Simulation summary

reactant complex (RC) for the ligand-exchange reaction ScCl$_3$ + SiH$_2$I$_2$ → ScCl$_2$I + SiH$_2$ClI in the gas phase, 2S+1 = 1 | ωB97X-D3(BJ) | Si-Cl distance (bond that the reaction forms): 3.39 Å | Si-Cl Mayer bond order (bond that the reaction forms): 0.06
the transition state of the gas-phase reaction SiCl(CH3)3 + Si(OH)(OSiH3)3 → Si(CH3)3(OSi(OSiH3)3) + HCl, singlet path; second reactant: a molecular model of a lone silanol; surface modeled: silica | ωB97X-D3(BJ) | Si-Cl distance (breaking bond): 2.37 Å | Si-Cl Mayer bond order (breaking bond): 0.70 | H-O distance (breaking bond): 0.99 Å | H-O Mayer bond order (breaking bond): 0.81 | Si-O distance (forming bond): 2.04 Å | Si-O Mayer bond order (forming bond): 0.49
gas-phase abstraction reaction of SiHCl$_3$ with CH$_3$ to give SiHCl$_2$ and CH$_3$Cl | ωB97X-D3(BJ) | Si-Cl distance (reacting bond in the first reactant): 2.03 Å | Si-Cl Mayer bond order (reacting bond in the first reactant): 1.22 | Hirshfeld charge on the Si in the first reactant: 0.35 e
product complex for SiCl$_3$(CH$_2$CH$_2$CH$_3$) + Si(NH$_2$)$_3$ → SiCl$_2$(CH$_2$CH$_2$CH$_3$) + SiCl(NH$_2$)$_3$ in the gas phase, doublet; second reactant: a molecular model of a K centre, which is a threefold Si with an unpaired electron; surface modeled: silicon nitride | ωB97X-D3(BJ) | Si-Cl distance (bond that the reaction breaks): 4.54 Å | Si-Cl Mayer bond order (bond that the reaction breaks): 0.00 | Si-Cl distance (bond that the reaction forms): 2.07 Å | Si-Cl Mayer bond order (bond that the reaction forms): 1.09
gaseous SiCl2BrI⁺, doublet, cation of: bromodichloroiodosilane | ωB97X-D3(BJ) | Si-Cl distance (center to ligand): 1.975 Å | Si-Br distance: 2.198 Å | Si-I distance: 2.469 Å | Br-Si-Cl angle: 114 degrees | Br-Si-I angle: 83 degrees | Cl-Si-Cl angle: 116 degrees
SiCl(CH$_3$)$_3$ + Si(OH)(OSiH$_3$)$_3$ → Si(OH)(CH$_3$)$_3$ + SiCl(OSiH$_3$)$_3$ transition state (gas phase), singlet path; second reactant: a molecular model of a lone silanol; surface modeled: silica | ωB97X-D3(BJ) | Si-Cl distance (breaking bond): 2.33 Å | Si-Cl Mayer bond order (breaking bond): 0.69 | Si-O distance (breaking bond): 1.70 Å | Si-O Mayer bond order (breaking bond): 0.96 | Si-O distance (forming bond): 2.01 Å | Si-O Mayer bond order (forming bond): 0.50
product complex of the gas-phase reaction SiCl3(CH2CH2CH3) + Si(OH)3(Si(OH)3) → Si(OH)3(SiCl2(CH2CH2CH3)) + SiCl(OH)3, singlet; second reactant: a molecular model of an oxygen vacancy, which is an Si-Si bond; surface modeled: silica | ωB97X-D3(BJ) | Si-Cl distance (bond that the reaction forms): 2.06 Å | Si-Cl Mayer bond order (bond that the reaction forms): 1.13
transition state of the gas-phase oxidative addition Ru(dmbd)(CO)2 + SiH2Cl2 → Ru(SiH2Cl)(dmbd)Cl(CO)2, singlet path; dmbd: 2,3-dimethylbutadiene | ωB97X-D3(BJ) | Si-Cl distance (breaking bond): 2.15 Å | Si-Cl Mayer bond order (breaking bond): 0.89 | Ru-Si distance (forming bond): 2.79 Å | Ru-Si Mayer bond order (forming bond): 0.29 | Ru-Cl distance (forming bond): 2.49 Å | Ru-Cl Mayer bond order (forming bond): 0.43
gas-phase insertion TS for SiHCl$_3$ + SiCl$_2$ → SiHCl$_2$SiCl$_3$, S = 0 pathway | ωB97X-D3(BJ) | Si-Cl distance (breaking bond): 2.18 Å | Si-Cl Mayer bond order (breaking bond): 0.85 | Si-Si distance (forming bond): 2.56 Å | Si-Si Mayer bond order (forming bond): 0.53 | Si-Cl distance (forming bond): 2.51 Å | Si-Cl Mayer bond order (forming bond): 0.45
initial complex formed by RhCl3 and Si2H6 en route to Rh(SiH3)Cl2 and SiH3Cl via gas-phase silylation, singlet spin state | ωB97X-D3(BJ) | Si-Cl distance (bond that the reaction forms): 3.13 Å | Si-Cl Mayer bond order (bond that the reaction forms): 0.04
second transition state in the aqueous cleavage of the Si-Cl bond of Si(OH)3-Cl by F⁻, 3 further explicit waters, etchant at 1 mol/L, associative path; at this point: Si-Cl breaks | B3LYP-D4/C-PCM | Si-Cl distance (bond to the leaving group): 2.575 Å | magnitude of the imaginary frequency: 88 cm-1
reactant complex (RC) for the ligand-exchange reaction SiCl$_4$ + Al(C$_2$H$_5$)$_3$ → SiCl$_3$CH$_2$CH$_3$ + Al(C$_2$H$_5$)$_2$Cl in the gas phase, 2S+1 = 1 | ωB97X-D3(BJ) | Si-Cl distance (bond that the reaction breaks): 2.04 Å | Si-Cl Mayer bond order (bond that the reaction breaks): 1.13 | Al-C distance (bond that the reaction breaks): 1.97 Å | Al-C Mayer bond order (bond that the reaction breaks): 1.05 | Si-C distance (bond that the reaction forms): 3.93 Å | Si-C Mayer bond order (bond that the reaction forms): 0.00
precomplex for the vapor-phase addition of HfCl$_4$ to cyclic NHSiH$_2$NHSiH$_2$ forming Hf(NHSiH$_2$NHSiH$_2$Cl)Cl$_3$, singlet; second reactant: a molecular model of a silazane ring of two Si; surface modeled: silicon nitride | ωB97X-D3(BJ) | Si-Cl distance (bond that the reaction forms): 3.48 Å | Si-Cl Mayer bond order (bond that the reaction forms): 0.00
transition state of the gas-phase reaction HfCpCl3 + cyclo[OSiH2OSiH2OSiH2] → Hf(OSiH2OSiH2OSiH2Cl)CpCl2, singlet path; second reactant: a molecular model of a siloxane ring of three Si; surface modeled: silica | ωB97X-D3(BJ) | Si-Cl distance (forming bond): 2.32 Å | Si-Cl Mayer bond order (forming bond): 0.69
gas-phase transition state leading from SiCl(CH$_3$)$_3$ and cyclic NHSiH$_2$NHSiH$_2$ to Si(CH$_3$)$_3$(NHSiH$_2$NHSiH$_2$Cl), singlet path; second reactant: a molecular model of a silazane ring of two Si; surface modeled: silicon nitride | ωB97X-D3(BJ) | Si-Cl distance (forming bond): 2.65 Å | Si-Cl Mayer bond order (forming bond): 0.34
gas-phase reaction SiCl(CH3)3 + HOSiH2OSiH2OH → Si(CH3)3(OSiH2OSiH2OH) + HCl, second reactant: a molecular model of a pair of neighbouring silanols; surface modeled: silica | ωB97X-D3(BJ) | Si-Cl distance (reacting bond in the first reactant): 2.08 Å | Si-Cl Mayer bond order (reacting bond in the first reactant): 1.09 | Hirshfeld charge on the Si in the first reactant: 0.39 e | H-O distance (reacting bond in the second reactant): 0.97 Å | H-O Mayer bond order (reacting bond in the second reactant): 0.93
pre-reactive complex for gas-phase ligand exchange between WCl$_5$ and SiH$_3$N(CH$_3$)$_2$ to give W(N(CH$_3$)$_2$)Cl$_4$ and SiH$_3$Cl, spin-1/2 state | ωB97X-D3(BJ) | Si-Cl distance (bond that the reaction forms): 3.03 Å | Si-Cl Mayer bond order (bond that the reaction forms): 0.08
intermediate of the gas-phase oxidative addition Rh(acac)(CO) + SiH2Cl2 → Rh(SiH2Cl)(acac)Cl(CO), singlet, with both the old and the new bonds; acac: acetylacetonate | ωB97X-D3(BJ) | Si-Cl distance (bond that the reaction breaks): 2.12 Å | Si-Cl Mayer bond order (bond that the reaction breaks): 0.90 | Rh-Si distance (bond that the reaction forms): 2.62 Å | Rh-Si Mayer bond order (bond that the reaction forms): 0.43 | Rh-Cl distance (bond that the reaction forms): 2.37 Å | Rh-Cl Mayer bond order (bond that the reaction forms): 0.53
complex of RhH(CO)$_2$ with SiHCl$_3$ formed when RhCl(CO)$_2$ and SiH$_2$Cl$_2$ exchange ligands in the gas phase, 2S+1 = 1 | ωB97X-D3(BJ) | Si-Cl distance (bond that the reaction forms): 2.04 Å | Si-Cl Mayer bond order (bond that the reaction forms): 1.20
the gas-phase reaction HCl + Si(NH2)3 → H + SiCl(NH2)3, second reactant: a molecular model of a K centre, which is a threefold Si with an unpaired electron; surface modeled: silicon nitride | ωB97X-D3(BJ) | Si-Cl distance (new bond in the second product): 2.07 Å | Si-Cl Mayer bond order (new bond in the second product): 1.10 | Hirshfeld charge on the Si in the second product: 0.44 e
transition state of the gas-phase oxidative addition Rh(acac) + SiH2Cl2 → Rh(SiH2Cl)(acac)Cl, singlet path, step 2 of 2; acac: acetylacetonate | ωB97X-D3(BJ) | Si-Cl distance (bond that the reaction breaks): 2.52 Å | Si-Cl Mayer bond order (bond that the reaction breaks): 0.45 | Rh-Si distance (bond that the reaction forms): 2.20 Å | Rh-Si Mayer bond order (bond that the reaction forms): 0.99 | Rh-Cl distance (bond that the reaction forms): 2.32 Å | Rh-Cl Mayer bond order (bond that the reaction forms): 0.69
TS of SiCl$_3$(CH$_2$CH$_2$CH$_3$) + B(OH)(OSiH$_3$)$_2$ → SiCl$_2$(CH$_2$CH$_2$CH$_3$)(OB(OSiH$_3$)$_2$) + HCl (gas phase), singlet path; second reactant: a molecular model of boron's hydroxyl; surface modeled: silica | ωB97X-D3(BJ) | Si-Cl distance (breaking bond): 2.53 Å | Si-Cl Mayer bond order (breaking bond): 0.54 | H-O distance (breaking bond): 1.05 Å | H-O Mayer bond order (breaking bond): 0.64 | Si-O distance (forming bond): 1.78 Å | Si-O Mayer bond order (forming bond): 0.83
saddle point for the gas-phase CuCl + Si$_2$Cl$_6$ → Cu(SiCl$_3$) + SiCl$_4$ silylation reaction, S = 0 pathway | ωB97X-D3(BJ) | Si-Cl distance (forming bond): 2.58 Å | Si-Cl Mayer bond order (forming bond): 0.39
gaseous SiCl3(O2CH), name: trichloro(formato)silane | ωB97X-D3(BJ) | Si-Cl distance (center to ligand): 2.015 Å | shortest Si-O distance (center to ligand): 1.657 Å | longest Si-O distance (center to ligand): 2.962 Å | smallest Cl-Si-Cl angle: 110 degrees | largest Cl-Si-Cl angle: 111 degrees | smallest Cl-Si-O angle: 84 degrees